compound & space group & theory & result \\
\hline
Ca2Pd4P3 & I-4m2 & DFT-r2SCAN & bandwidth of hyperbolic dispersion 0.00 eV; metric chroma (C*) 7; lightness in CIE L*a*b* colour space 72; a* (+ red, − green) 2; b* value 6; lowest plasma energy ħω_p over all polarisations 2.16 eV \\
CaPd5 & No. 191 & DFT-r2SCAN & bandwidth of hyperbolic dispersion 0.00 eV; metric chroma (C*) 5; lightness in CIE L*a*b* colour space 83; a* (+ red, − green) 0.00; b* value 5; lowest plasma energy ħω_p over all polarisations 4.58 eV \\
MgGe2 & No. 63 & DFT-r2SCAN & bandwidth of hyperbolic dispersion 0.00 eV; metric chroma (C*) 4; lightness in CIE L*a*b* colour space 88; a* (+ red, − green) 2; b* value 3; lowest plasma energy ħω_p over all polarisations 6.50 eV \\
Nb2Se & No. 129 & DFT-r2SCAN & bandwidth of hyperbolic dispersion 0.00 eV; metric chroma (C*) 6; lightness in CIE L*a*b* colour space 75; a* (+ red, − green) 2; b* value 5; lowest plasma energy ħω_p over all polarisations 1.60 eV \\
Ba2Ca2Ni3C5 & No. 12 & DFT-r2SCAN & bandwidth of hyperbolic dispersion 0.00 eV; metric chroma (C*) 2; lightness in CIE L*a*b* colour space 64; a* (+ red, − green) 2; b* value 0.00; solar-weighted absorptance of a planar surface 63 % \\
Li2Pd2Bi & R-3m & DFT-r2SCAN & bandwidth of hyperbolic dispersion 0.00 eV; metric chroma (C*) 17; lightness in CIE L*a*b* colour space 82; a* (+ red, − green) 1; b* value 17; lowest plasma energy ħω_p over all polarisations 4.09 eV \\
ZrCl & R-3m & r2SCAN+D4 & bandwidth of hyperbolic dispersion 0.00 eV; metric chroma (C*) 7; lightness in CIE L*a*b* colour space 65; a* (+ red, − green) -1; b* value -7; −ε′/ε″ (633 nm) 0.00 \\
BaGe2 & P6/mmm & DFT-r2SCAN & bandwidth of hyperbolic dispersion 0.00 eV; metric chroma (C*) 7; lightness in CIE L*a*b* colour space 69; a* (+ red, − green) -7; b* value -1; lowest plasma energy ħω_p over all polarisations 2.91 eV \\